Calculated properties

Ag2Al7LaY2 in R-3m, no. 166 by r2SCAN => intraband plasma frequency 3.65 eV, rms band velocity at the Fermi level 5.13 ×10⁵ m/s, electrical resistivity times electron MFP 20.5 ×10⁻¹⁶ Ω m², lowest plasma frequency ω_p 3.26 eV, maximum Drude plasma frequency 3.83 eV, resistivity–mean free path product along the best axis 18.4 ×10⁻¹⁶ Ω m²
Rh2SnY in P63/mmc, no. 194 by r2SCAN => per-atom electron population of the occupied Sn(5p) states 2.6, normalized first moment of the occupied Sn 5p projected density of states about E_F -3.42 eV
Fe5O12Y3 garnet by r2SCAN + spin-orbit coupling => spin magnetisation 0.24 T [measured: saturation magnetisation = 0.17 T (garnet, 298 K)]
CoRuGaAl in F-43m by r2SCAN => ε_2 at 3 eV excluding the intraband (Drude) term 11, ε_2 at 5 eV excluding the intraband (Drude) term 5.9